Relaxed structures from a DFT study of the reaction O-InEt2* + H2O → O-InEt(OH)* + C2H6 (co-reactant's ligand exchange; following O-H* + InEt3 → O-InEt2* + C2H6; the grafted In is bonded to one O and one OH of the surface) on α-cristobalite SiO2(101) with 4.9 single silanols per nm²

They can include metastable forms, forms that only their symmetry keeps from distorting, and reference structures, such as a clean host or a free molecule. Many lattices were held, and may come from another functional. Learned potentials proposed many of the starting structures, and made any amorphous part.

A slab (4 C, 27 H, 1 In, 65 O and 32 Si atoms), relaxed in r2SCAN+rVV10 with the first 40 atoms held:
129
Lattice="12.8567 0 0 -2.0524 12.6918 0 0 0 25" pbc="T T F"
H 7.08 2.814 6
H 3.353 5.987 6
H -0.375 9.16 6
H 8.755 12.333 6
H 1.73 0.184 6.474
H 10.859 3.357 6.474
H 7.132 6.53 6.474
H 3.405 9.703 6.474
O 5.86 1.102 7.332
O 2.133 4.275 7.332
O 11.262 7.448 7.332
O 7.535 10.621 7.332
Si 6.589 2.542 7.355
Si 2.862 5.715 7.355
Si -0.866 8.888 7.355
Si 8.264 12.061 7.355
Si 2.254 0.294 7.843
O 9.266 0.518 7.774
Si 11.383 3.467 7.843
O 5.539 3.691 7.774
Si 7.656 6.64 7.843
O 1.812 6.864 7.774
Si 3.929 9.813 7.843
O 10.942 10.037 7.774
O 0 2.816 7.898
O 9.129 5.989 7.898
O 5.402 9.162 7.898
O 1.675 12.335 7.898
Si 5.232 0.017 8.345
O 2.383 1.84 8.29
Si 1.505 3.19 8.345
O 11.512 5.013 8.29
Si 10.634 6.363 8.345
O 7.785 8.186 8.29
Si 6.907 9.536 8.345
O 4.058 11.358 8.29
O 7.806 2.577 8.414
O 4.078 5.75 8.414
O 0.351 8.923 8.414
O 9.48 12.096 8.414
Si 9.11 1.723 8.842
O 10.409 2.68 8.865
Si 5.377 4.889 8.857
O 6.678 5.849 8.867
Si 1.649 8.068 8.86
O 2.959 9.014 8.866
Si 10.777 11.238 8.85
O -0.773 12.19 8.867
O 5.287 0.627 9.834
O 1.552 3.835 9.822
O 10.664 7.012 9.82
O 6.883 10.152 9.844
O 8.946 1.14 10.338
O 10.528 10.673 10.341
O 5.187 4.299 10.351
O 1.439 7.531 10.371
O 0.117 2.131 11.201
O 9.129 5.389 11.198
Si 4.608 0.351 11.27
Si 0.889 3.555 11.26
Si 9.975 6.769 11.251
Si 6.27 9.932 11.319
O 1.811 11.614 11.252
O 5.485 8.514 11.364
O 3.569 1.558 11.554
O -0.15 4.744 11.597
O 8.993 7.999 11.598
O 5.267 11.146 11.7
Si 9.449 1.42 11.849
Si 5.648 4.477 11.896
Si 1.892 7.711 11.918
Si 11.078 10.855 11.853
O -0.318 10.205 11.979
O 10.897 0.778 12.138
O 7.137 3.898 12.14
O 3.365 7.077 12.13
O 9.574 2.993 12.177
Si 8.677 4.327 12.341
O 5.732 6.044 12.285
O -1.645 12.416 12.257
O 5.766 0.426 12.409
Si 12.457 1.113 12.359
O 2.041 3.549 12.398
O 11.125 6.717 12.387
Si 4.906 7.423 12.417
O 2.003 9.243 12.406
O 7.46 9.978 12.408
Si 1.183 10.66 12.431
Si 3.348 2.645 12.734
Si -0.405 5.861 12.741
O 8.367 0.705 12.811
O 4.619 3.649 12.835
O 0.854 6.868 12.838
Si 8.773 9.105 12.761
O 10.047 10.095 12.847
Si 5.088 12.352 12.758
O -0.156 1.818 13.813
O 8.922 4.991 13.811
O 1.265 11.42 13.824
O 5.047 8.007 13.94
H 3.204 0.883 14.098
H 0.759 1.78 14.133
O 3.017 1.841 14.113
H 9.839 4.962 14.125
O -0.755 5.115 14.15
O 8.426 8.379 14.176
H -0.986 8.8 14.221
H -0.435 4.209 14.251
H 8.823 7.516 14.342
H 5.949 8.146 14.261
O 5.021 11.709 14.266
H 3.784 9.022 15.016
H 4.079 10.532 14.998
H 5.288 12.305 14.973
H 1.141 7.93 15.24
C -0.944 8.516 15.275
H 11.507 7.499 15.355
O 3.549 9.85 15.473
H 5.209 0.601 15.576
C 0.481 8.584 15.819
H 11.228 9.179 15.813
In 1.394 10.544 15.771
C 5.112 0.339 16.635
H 2.95 0.328 16.682
H 0.522 8.235 16.855
C 1.726 12.345 16.924
H 3.904 12.387 16.907
H 5.22 1.269 17.205
H 1.635 12.112 17.989

A slab (4 C, 27 H, 1 In, 65 O and 32 Si atoms), relaxed in r2SCAN+rVV10 with the first 40 atoms held:
129
Lattice="12.8567 0 0 -2.0524 12.6918 0 0 0 25" pbc="T T F"
H 7.08 2.814 6
H 3.353 5.987 6
H -0.375 9.16 6
H 8.755 12.333 6
H 1.73 0.184 6.474
H 10.859 3.357 6.474
H 7.132 6.53 6.474
H 3.405 9.703 6.474
O 5.86 1.102 7.332
O 2.133 4.275 7.332
O 11.262 7.448 7.332
O 7.535 10.621 7.332
Si 6.589 2.542 7.355
Si 2.862 5.715 7.355
Si -0.866 8.888 7.355
Si 8.264 12.061 7.355
Si 2.254 0.294 7.843
O 9.266 0.518 7.774
Si 11.383 3.467 7.843
O 5.539 3.691 7.774
Si 7.656 6.64 7.843
O 1.812 6.864 7.774
Si 3.929 9.813 7.843
O 10.942 10.037 7.774
O 0 2.816 7.898
O 9.129 5.989 7.898
O 5.402 9.162 7.898
O 1.675 12.335 7.898
Si 5.232 0.017 8.345
O 2.383 1.84 8.29
Si 1.505 3.19 8.345
O 11.512 5.013 8.29
Si 10.634 6.363 8.345
O 7.785 8.186 8.29
Si 6.907 9.536 8.345
O 4.058 11.358 8.29
O 7.806 2.577 8.414
O 4.078 5.75 8.414
O 0.351 8.923 8.414
O 9.48 12.096 8.414
Si 9.109 1.722 8.848
Si 10.774 11.239 8.849
O 10.409 2.68 8.863
Si 5.377 4.889 8.853
O 6.678 5.848 8.867
Si 1.65 8.068 8.857
O 2.958 9.016 8.868
O -0.773 12.185 8.868
O 5.297 0.634 9.832
O 1.549 3.83 9.824
O 10.683 7.007 9.821
O 6.885 10.156 9.841
O 8.943 1.151 10.345
O 5.179 4.286 10.34
O 10.502 10.675 10.338
O 1.448 7.528 10.372
O 0.129 2.105 11.204
O 9.176 5.347 11.185
Si 9.994 6.742 11.249
O 1.816 11.611 11.208
Si 4.64 0.346 11.275
Si 0.893 3.532 11.261
Si 6.273 9.946 11.321
O 5.491 8.52 11.351
O 3.582 1.539 11.573
O -0.145 4.722 11.605
O 8.991 7.954 11.59
O 5.28 11.15 11.715
Si 11.057 10.837 11.848
Si 9.424 1.391 11.873
Si 5.659 4.473 11.875
Si 1.905 7.689 11.916
O -0.326 10.195 11.924
O 10.888 0.759 12.129
O 7.146 3.891 12.108
O 3.383 7.084 12.143
O 9.571 2.965 12.225
O 5.751 6.042 12.246
Si 8.685 4.307 12.334
O -1.663 12.389 12.283
O 5.758 0.385 12.435
Si 12.442 1.095 12.36
O 2.05 3.537 12.392
O 11.146 6.709 12.389
Si 4.936 7.423 12.405
O 1.977 9.227 12.424
O 7.481 9.951 12.398
Si 1.171 10.653 12.351
Si 3.366 2.648 12.731
Si -0.392 5.842 12.746
O 8.353 0.676 12.823
O 4.63 3.659 12.825
O 0.871 6.853 12.849
Si 8.775 9.061 12.754
O 10.067 10.034 12.851
Si 5.08 12.304 12.859
O -0.171 1.815 13.809
O 8.895 5.024 13.79
O 1.247 11.375 13.778
O 5.104 7.977 13.933
H 3.247 0.928 14.131
H 0.745 1.784 14.126
O 3.039 1.877 14.133
H 9.793 4.959 14.147
H -0.454 4.18 14.237
O -0.72 5.107 14.165
H 8.692 7.372 14.217
H 6.004 8.178 14.227
O 8.45 8.307 14.163
O 5.037 11.761 14.355
H -1.063 8.713 14.517
H 4.463 11.016 14.692
H 3.941 9.054 14.924
O 3.61 9.851 15.373
In 1.628 10.123 15.387
H -0.319 7.476 15.538
H 2.603 12.455 15.544
C -0.886 8.41 15.553
H 10.989 8.193 15.989
H 5.505 1.913 16.423
C -0.179 9.497 16.36
H -0.782 10.407 16.421
C 2.483 12.685 16.609
H 3.529 0.391 16.766
H 6.607 0.587 16.798
C 5.616 0.994 17.003
H 2.592 11.766 17.206
H 0.053 9.173 17.376
H 5.553 1.25 18.063

A slab (4 C, 27 H, 1 In, 65 O and 32 Si atoms), relaxed in r2SCAN+rVV10 with the first 40 atoms held:
129
Lattice="12.8567 0 0 -2.0524 12.6918 0 0 0 25" pbc="T T F"
H 7.08 2.814 6
H 3.353 5.987 6
H -0.375 9.16 6
H 8.755 12.333 6
H 1.73 0.184 6.474
H 10.859 3.357 6.474
H 7.132 6.53 6.474
H 3.405 9.703 6.474
O 5.86 1.102 7.332
O 2.133 4.275 7.332
O 11.262 7.448 7.332
O 7.535 10.621 7.332
Si 6.589 2.542 7.355
Si 2.862 5.715 7.355
Si -0.866 8.888 7.355
Si 8.264 12.061 7.355
Si 2.254 0.294 7.843
O 9.266 0.518 7.774
Si 11.383 3.467 7.843
O 5.539 3.691 7.774
Si 7.656 6.64 7.843
O 1.812 6.864 7.774
Si 3.929 9.813 7.843
O 10.942 10.037 7.774
O 0 2.816 7.898
O 9.129 5.989 7.898
O 5.402 9.162 7.898
O 1.675 12.335 7.898
Si 5.232 0.017 8.345
O 2.383 1.84 8.29
Si 1.505 3.19 8.345
O 11.512 5.013 8.29
Si 10.634 6.363 8.345
O 7.785 8.186 8.29
Si 6.907 9.536 8.345
O 4.058 11.358 8.29
O 7.806 2.577 8.414
O 4.078 5.75 8.414
O 0.351 8.923 8.414
O 9.48 12.096 8.414
Si 9.11 1.723 8.842
O 10.408 2.681 8.865
Si 5.377 4.89 8.857
O 6.678 5.848 8.866
Si 1.649 8.068 8.86
O 2.96 9.014 8.866
Si 10.777 11.238 8.85
O -0.774 12.19 8.866
O 5.289 0.623 9.837
O 1.547 3.84 9.82
O 10.661 7.012 9.82
O 6.892 10.151 9.842
O 8.95 1.14 10.338
O 10.527 10.669 10.338
O 5.187 4.303 10.354
O 1.435 7.533 10.371
O 0.115 2.14 11.206
O 9.13 5.391 11.203
O 1.796 11.618 11.249
Si 4.606 0.348 11.272
Si 0.888 3.564 11.26
Si 9.972 6.773 11.253
Si 6.265 9.936 11.311
O 5.478 8.52 11.357
O 3.578 1.564 11.556
O -0.148 4.755 11.601
O 8.988 8.002 11.6
O 5.265 11.159 11.666
Si 9.453 1.419 11.849
Si 5.647 4.485 11.898
Si 1.89 7.717 11.917
Si 11.076 10.854 11.851
O -0.323 10.196 11.979
O 10.901 0.78 12.143
O 7.135 3.904 12.141
O 3.362 7.078 12.121
O 9.57 2.991 12.18
O -1.64 12.417 12.244
Si 8.676 4.328 12.345
O 5.73 6.053 12.287
O 5.758 0.404 12.421
Si 12.463 1.114 12.36
O 2.046 3.56 12.39
O 11.123 6.726 12.388
Si 4.901 7.43 12.413
O 2.006 9.25 12.4
O 7.45 9.982 12.409
Si 1.176 10.661 12.43
Si 3.349 2.654 12.732
Si -0.406 5.873 12.744
O 8.374 0.695 12.809
O 4.619 3.658 12.839
O 0.852 6.881 12.842
Si 8.766 9.111 12.76
O 10.037 10.104 12.845
Si 5.092 12.345 12.75
O -0.143 1.808 13.817
O 8.921 4.988 13.816
O 1.253 11.422 13.821
O 5.029 8.024 13.934
H 3.208 0.9 14.11
H 0.774 1.773 14.132
O 3.003 1.854 14.11
H 9.837 4.959 14.132
O -0.757 5.131 14.155
O 8.419 8.393 14.18
H -0.996 8.794 14.24
H -0.412 4.237 14.274
H 5.928 8.159 14.263
O 5.041 11.696 14.257
H 8.824 7.536 14.357
H 5.631 12.115 14.891
H 3.751 9.064 15.004
H 4.053 10.572 15.031
H 1.105 7.939 15.341
C -0.976 8.54 15.302
H 11.474 7.525 15.402
H 5.197 0.591 15.528
O 3.518 9.88 15.483
H 11.185 9.219 15.805
In 1.361 10.578 15.781
C 0.437 8.623 15.875
C 5.089 0.373 16.595
H 2.924 0.376 16.667
H 0.45 8.316 16.925
C 1.701 12.395 16.91
H 3.88 12.43 16.887
H 5.2 1.324 17.128
H 1.619 12.176 17.978

A slab (4 C, 27 H, 1 In, 65 O and 32 Si atoms), relaxed in r2SCAN+rVV10 with the first 40 atoms held:
129
Lattice="12.8567 0 0 -2.0524 12.6918 0 0 0 25" pbc="T T F"
H 7.08 2.814 6
H 3.353 5.987 6
H -0.375 9.16 6
H 8.755 12.333 6
H 1.73 0.184 6.474
H 10.859 3.357 6.474
H 7.132 6.53 6.474
H 3.405 9.703 6.474
O 5.86 1.102 7.332
O 2.133 4.275 7.332
O 11.262 7.448 7.332
O 7.535 10.621 7.332
Si 6.589 2.542 7.355
Si 2.862 5.715 7.355
Si -0.866 8.888 7.355
Si 8.264 12.061 7.355
Si 2.254 0.294 7.843
O 9.266 0.518 7.774
Si 11.383 3.467 7.843
O 5.539 3.691 7.774
Si 7.656 6.64 7.843
O 1.812 6.864 7.774
Si 3.929 9.813 7.843
O 10.942 10.037 7.774
O 0 2.816 7.898
O 9.129 5.989 7.898
O 5.402 9.162 7.898
O 1.675 12.335 7.898
Si 5.232 0.017 8.345
O 2.383 1.84 8.29
Si 1.505 3.19 8.345
O 11.512 5.013 8.29
Si 10.634 6.363 8.345
O 7.785 8.186 8.29
Si 6.907 9.536 8.345
O 4.058 11.358 8.29
O 7.806 2.577 8.414
O 4.078 5.75 8.414
O 0.351 8.923 8.414
O 9.48 12.096 8.414
Si 9.11 1.724 8.843
O 10.409 2.68 8.865
Si 5.376 4.889 8.854
O 6.677 5.849 8.866
Si 1.65 8.068 8.86
O 2.959 9.015 8.866
Si 10.778 11.238 8.853
O -0.773 12.191 8.866
O 5.273 0.609 9.844
O 1.544 3.849 9.814
O 10.664 7.016 9.818
O 6.886 10.16 9.84
O 8.945 1.15 10.343
O 5.186 4.287 10.343
O 10.541 10.673 10.346
O 1.445 7.526 10.369
O 0.13 2.137 11.2
Si 0.879 3.574 11.25
O 9.126 5.392 11.191
Si 9.968 6.775 11.246
Si 4.596 0.364 11.287
O 5.448 8.544 11.34
Si 6.25 9.952 11.307
O 1.773 11.642 11.315
O 3.582 1.597 11.556
O -0.173 4.751 11.583
O 8.981 8.005 11.584
O 5.264 11.182 11.674
Si 9.452 1.428 11.852
Si 5.652 4.49 11.881
Si 1.891 7.71 11.918
Si 11.071 10.857 11.867
O -0.33 10.204 12.025
O 10.903 0.793 12.134
O 7.135 3.903 12.136
O 3.365 7.078 12.14
O 9.569 3 12.19
O 5.75 6.066 12.228
Si 8.673 4.337 12.34
O -1.65 12.42 12.262
O 5.756 0.432 12.427
Si 12.464 1.125 12.36
O 2.04 3.598 12.376
O 11.115 6.727 12.384
Si 4.91 7.431 12.392
O 2.002 9.244 12.395
O 7.432 9.975 12.41
Si 1.173 10.654 12.482
Si 3.34 2.693 12.722
Si -0.417 5.866 12.735
O 8.382 0.698 12.817
O 4.614 3.691 12.836
O 0.847 6.865 12.829
Si 8.751 9.105 12.752
O 10.016 10.105 12.845
Si 5.084 12.366 12.763
O -0.15 1.836 13.81
O 8.91 5.017 13.804
O 5.095 7.992 13.919
O 1.277 11.359 13.902
H 0.766 1.8 14.13
O 2.964 1.91 14.101
H 9.821 4.975 14.133
O -0.763 5.115 14.141
H 3.249 0.982 14.164
H -0.439 4.21 14.243
H 6.008 8.104 14.225
O 8.4 8.363 14.16
H -0.985 8.73 14.169
H 8.781 7.488 14.306
O 4.999 11.748 14.282
H 5.737 11.994 14.849
H 3.899 8.974 14.915
H 4.081 10.501 15.006
C -0.989 8.476 15.231
H 11.391 7.492 15.331
H 1.056 7.757 15.281
O 3.592 9.754 15.416
H 11.213 9.199 15.727
C 0.42 8.47 15.815
In 1.436 10.385 15.799
H 5.257 0.436 15.955
H 3.687 1.118 16.352
C 4.515 0.531 16.754
H 0.404 8.149 16.862
C 1.992 11.869 17.277
H 4.969 1.135 17.548
H 2.793 11.368 17.832
H 1.167 11.993 17.985

A slab (4 C, 27 H, 1 In, 65 O and 32 Si atoms), relaxed in r2SCAN+rVV10 with the first 40 atoms held:
129
Lattice="12.8567 0 0 -2.0524 12.6918 0 0 0 25" pbc="T T F"
H 7.08 2.814 6
H 3.353 5.987 6
H -0.375 9.16 6
H 8.755 12.333 6
H 1.73 0.184 6.474
H 10.859 3.357 6.474
H 7.132 6.53 6.474
H 3.405 9.703 6.474
O 5.86 1.102 7.332
O 2.133 4.275 7.332
O 11.262 7.448 7.332
O 7.535 10.621 7.332
Si 6.589 2.542 7.355
Si 2.862 5.715 7.355
Si -0.866 8.888 7.355
Si 8.264 12.061 7.355
Si 2.254 0.294 7.843
O 9.266 0.518 7.774
Si 11.383 3.467 7.843
O 5.539 3.691 7.774
Si 7.656 6.64 7.843
O 1.812 6.864 7.774
Si 3.929 9.813 7.843
O 10.942 10.037 7.774
O 0 2.816 7.898
O 9.129 5.989 7.898
O 5.402 9.162 7.898
O 1.675 12.335 7.898
Si 5.232 0.017 8.345
O 2.383 1.84 8.29
Si 1.505 3.19 8.345
O 11.512 5.013 8.29
Si 10.634 6.363 8.345
O 7.785 8.186 8.29
Si 6.907 9.536 8.345
O 4.058 11.358 8.29
O 7.806 2.577 8.414
O 4.078 5.75 8.414
O 0.351 8.923 8.414
O 9.48 12.096 8.414
Si 10.782 11.24 8.85
Si 9.106 1.72 8.853
O 10.408 2.677 8.864
Si 5.375 4.887 8.854
O 6.676 5.848 8.869
Si 1.648 8.07 8.857
O 2.964 9.008 8.867
O -0.774 12.195 8.864
O 5.312 0.666 9.813
O 1.544 3.849 9.814
O 10.644 7.004 9.828
O 6.898 10.125 9.852
O 5.171 4.277 10.338
O 10.578 10.672 10.346
O 8.932 1.152 10.357
O 1.411 7.554 10.371
Si 4.618 0.371 11.235
O 0.058 2.193 11.197
Si 0.871 3.593 11.25
O 9.153 5.37 11.237
O 1.848 11.62 11.165
Si 9.981 6.764 11.275
Si 6.307 9.944 11.339
O 3.557 1.561 11.51
O 5.524 8.527 11.456
O -0.126 4.812 11.591
O 8.992 7.987 11.649
O 5.299 11.16 11.67
Si 9.419 1.389 11.885
Si 5.631 4.444 11.881
Si 1.893 7.748 11.906
Si -1.731 10.905 11.855
O -0.265 10.284 12.04
O 10.884 0.77 12.145
O 7.122 3.877 12.119
O 3.356 7.068 12.061
O 9.536 2.961 12.244
O -1.627 12.477 12.216
O 5.706 6.011 12.268
O 5.764 0.446 12.383
Si 12.436 1.149 12.351
O 2.033 3.564 12.375
Si 8.655 4.309 12.365
O 11.14 6.746 12.402
Si 4.892 7.391 12.405
O 2.051 9.284 12.378
O 7.512 10.005 12.414
Si 1.259 10.719 12.407
Si 3.32 2.633 12.7
O 4.603 3.623 12.828
Si -0.381 5.907 12.757
Si 8.836 9.14 12.776
O 10.095 10.142 12.842
Si 5.047 12.321 12.774
O 8.366 0.629 12.85
O 0.863 6.937 12.862
O 1.434 11.566 13.746
O -0.167 1.844 13.807
O 8.835 4.996 13.834
H 3.139 0.844 14.008
O 5.049 7.921 13.952
H 0.75 1.787 14.122
O 2.951 1.806 14.053
H -0.407 4.234 14.247
H 9.737 5 14.184
O -0.698 5.151 14.165
O 4.759 11.656 14.238
H 8.544 7.541 14.324
O 8.628 8.5 14.259
H 4.521 7.457 14.61
H 5.461 11.048 14.656
H 5.681 1.801 14.809
H 2.918 8.817 14.772
H 5.89 9.147 14.866
H 0.473 9.138 15.28
H 7.201 9.82 15.254
O 6.244 9.916 15.358
In 2.738 11.376 15.434
C 2.605 9.236 15.731
H 6.886 1.209 15.946
C 5.863 1.586 15.865
H 1.081 7.717 16.121
C 1.174 8.807 16.054
C 4.845 0.601 16.436
H 3.834 1.016 16.385
H 5.824 2.544 16.396
H 3.312 8.91 16.5
H 0.825 9.22 17.005
H 5.051 0.4 17.492

A slab (4 C, 27 H, 1 In, 65 O and 32 Si atoms), relaxed in r2SCAN+rVV10 with the first 40 atoms held:
129
Lattice="12.8567 0 0 -2.0524 12.6918 0 0 0 25" pbc="T T F"
H 7.08 2.814 6
H 3.353 5.987 6
H -0.375 9.16 6
H 8.755 12.333 6
H 1.73 0.184 6.474
H 10.859 3.357 6.474
H 7.132 6.53 6.474
H 3.405 9.703 6.474
O 5.86 1.102 7.332
O 2.133 4.275 7.332
O 11.262 7.448 7.332
O 7.535 10.621 7.332
Si 6.589 2.542 7.355
Si 2.862 5.715 7.355
Si -0.866 8.888 7.355
Si 8.264 12.061 7.355
Si 2.254 0.294 7.843
O 9.266 0.518 7.774
Si 11.383 3.467 7.843
O 5.539 3.691 7.774
Si 7.656 6.64 7.843
O 1.812 6.864 7.774
Si 3.929 9.813 7.843
O 10.942 10.037 7.774
O 0 2.816 7.898
O 9.129 5.989 7.898
O 5.402 9.162 7.898
O 1.675 12.335 7.898
Si 5.232 0.017 8.345
O 2.383 1.84 8.29
Si 1.505 3.19 8.345
O 11.512 5.013 8.29
Si 10.634 6.363 8.345
O 7.785 8.186 8.29
Si 6.907 9.536 8.345
O 4.058 11.358 8.29
O 7.806 2.577 8.414
O 4.078 5.75 8.414
O 0.351 8.923 8.414
O 9.48 12.096 8.414
Si 9.106 1.721 8.853
O 10.408 2.676 8.865
Si 5.376 4.889 8.857
O 6.678 5.848 8.869
Si 1.647 8.07 8.855
O 2.963 9.009 8.869
Si 10.782 11.24 8.85
O -0.774 12.196 8.865
O 5.305 0.655 9.819
O 1.542 3.847 9.815
O 10.649 7.002 9.828
O 6.91 10.13 9.849
O 10.58 10.67 10.346
O 8.929 1.152 10.356
O 5.173 4.301 10.351
O 1.4 7.545 10.363
Si 4.615 0.356 11.243
O 0.071 2.173 11.197
O 9.166 5.348 11.229
O 1.832 11.61 11.178
Si 0.872 3.581 11.25
Si 9.982 6.749 11.271
Si 6.301 9.914 11.325
O 5.526 8.491 11.394
O 3.563 1.551 11.527
O -0.136 4.792 11.596
O 8.984 7.964 11.641
O 5.288 11.127 11.661
Si 9.416 1.378 11.885
Si 5.629 4.464 11.898
Si 1.885 7.731 11.896
Si -1.74 10.89 11.861
O 3.348 7.054 12.045
O 10.885 0.764 12.14
O 7.12 3.893 12.131
O -0.275 10.267 12.053
O -1.633 12.46 12.235
O 9.522 2.945 12.264
O 5.703 6.025 12.313
O 5.765 0.414 12.389
Si 12.437 1.138 12.353
O 2.035 3.561 12.373
Si 8.658 4.306 12.37
O 11.138 6.737 12.401
Si 4.877 7.404 12.399
O 2.046 9.264 12.375
O 7.492 9.966 12.418
Si 1.252 10.698 12.415
Si 3.323 2.635 12.706
O 8.37 0.597 12.841
O 4.604 3.623 12.832
Si -0.387 5.893 12.757
Si 8.824 9.112 12.772
O 10.077 10.123 12.835
Si 5.052 12.289 12.765
O 0.859 6.92 12.857
O -0.173 1.841 13.807
O 8.852 5.007 13.831
O 1.44 11.52 13.766
O 5 8.003 13.919
H 3.144 0.862 14.037
H 0.743 1.79 14.125
O 2.947 1.819 14.066
H 9.755 4.998 14.179
O -0.71 5.143 14.167
O 4.78 11.618 14.231
H -0.412 4.229 14.256
H 8.573 7.5 14.312
O 8.627 8.461 14.251
H 4.214 7.949 14.479
H 5.678 1.769 14.736
H 5.49 11.022 14.653
H 2.579 8.749 14.866
H 5.984 9.13 14.863
H 7.249 9.85 15.32
O 6.286 9.908 15.376
In 2.776 11.354 15.418
C 5.872 1.576 15.794
C 2.754 9.222 15.84
H 6.9 1.212 15.872
H 3.736 8.927 16.225
H 5.828 2.543 16.306
C 4.871 0.591 16.395
H 3.857 0.996 16.355
H 0.658 9.107 16.437
C 1.644 8.822 16.814
H 1.62 7.74 16.981
H 5.095 0.41 17.451
H 1.771 9.297 17.79

A slab (4 C, 25 H, 1 In, 64 O and 32 Si atoms), relaxed in r2SCAN+rVV10 with the first 40 atoms held:
126
Lattice="12.8567 0 0 -2.0524 12.6918 0 0 0 25" pbc="T T F"
H 7.08 2.814 6
H 3.353 5.987 6
H -0.375 9.16 6
H 8.755 12.333 6
H 1.73 0.184 6.474
H 10.859 3.357 6.474
H 7.132 6.53 6.474
H 3.405 9.703 6.474
O 5.86 1.102 7.332
O 2.133 4.275 7.332
O 11.262 7.448 7.332
O 7.535 10.621 7.332
Si 6.589 2.542 7.355
Si 2.862 5.715 7.355
Si -0.866 8.888 7.355
Si 8.264 12.061 7.355
Si 2.254 0.294 7.843
O 9.266 0.518 7.774
Si 11.383 3.467 7.843
O 5.539 3.691 7.774
Si 7.656 6.64 7.843
O 1.812 6.864 7.774
Si 3.929 9.813 7.843
O 10.942 10.037 7.774
O 0 2.816 7.898
O 9.129 5.989 7.898
O 5.402 9.162 7.898
O 1.675 12.335 7.898
Si 5.232 0.017 8.345
O 2.383 1.84 8.29
Si 1.505 3.19 8.345
O 11.512 5.013 8.29
Si 10.634 6.363 8.345
O 7.785 8.186 8.29
Si 6.907 9.536 8.345
O 4.058 11.358 8.29
O 7.806 2.577 8.414
O 4.078 5.75 8.414
O 0.351 8.923 8.414
O 9.48 12.096 8.414
Si 9.106 1.719 8.854
O 10.408 2.675 8.868
Si 5.377 4.891 8.859
O 6.682 5.845 8.868
Si 1.652 8.071 8.862
O 2.961 9.017 8.864
Si 10.778 11.238 8.853
O -0.776 12.193 8.866
O 5.282 0.648 9.824
O 1.517 3.83 9.825
O 10.645 6.99 9.832
O 6.946 10.179 9.82
O 10.548 10.665 10.345
O 8.909 1.148 10.357
O 5.171 4.335 10.366
O 1.461 7.564 10.388
Si 4.551 0.383 11.234
O 0.01 2.191 11.234
O 5.474 8.484 11.199
Si 6.246 9.91 11.237
O 1.699 11.673 11.173
Si 0.828 3.593 11.26
O 9.157 5.341 11.25
Si 9.956 6.754 11.266
O 3.556 1.624 11.511
O 5.207 11.11 11.543
O -0.162 4.826 11.589
O 8.942 7.971 11.587
Si 9.349 1.355 11.903
Si 5.597 4.524 11.92
Si 1.884 7.802 11.94
Si 11.027 10.88 11.88
O -0.366 10.266 12.107
O 10.822 0.768 12.186
O 7.079 3.948 12.186
O 3.36 7.2 12.212
O -1.72 12.45 12.247
O 9.434 2.918 12.296
O 5.679 6.087 12.328
O 5.7 0.381 12.388
Si 12.376 1.144 12.382
O 1.984 3.579 12.393
Si 8.631 4.314 12.4
O 11.103 6.772 12.407
Si 4.924 7.509 12.384
O 1.982 9.35 12.384
O 7.381 9.951 12.389
Si 1.152 10.758 12.426
Si 3.294 2.679 12.712
Si -0.409 5.934 12.748
Si 8.71 9.091 12.737
Si 4.98 12.222 12.694
O 8.29 0.533 12.822
O 4.554 3.694 12.844
O 0.833 6.963 12.848
O 9.969 10.098 12.833
O -0.212 1.827 13.839
O 5.231 8.274 13.802
O 1.338 11.605 13.764
O 8.88 5.009 13.855
H 3.119 0.868 14
H 0.71 1.78 14.14
O 2.947 1.832 14.058
H 6.149 8.205 14.114
O 8.345 8.356 14.147
H 4.987 10.45 14.064
O 4.706 11.382 14.099
H 9.795 4.977 14.174
O -0.737 5.187 14.159
H -0.382 4.297 14.28
H 8.715 7.477 14.3
H 5.816 1.684 14.634
H 3.019 8.709 14.959
H 0.479 9.042 14.957
In 2.65 11.332 15.429
H 7.026 0.986 15.711
C 6.041 1.459 15.68
C 2.499 9.206 15.781
C 1.037 8.763 15.856
H 0.957 7.674 15.953
H 6.128 2.422 16.197
C 4.964 0.589 16.324
H 3.991 1.087 16.284
H 3.037 8.951 16.698
H 0.517 9.205 16.71
H 5.19 0.416 17.381
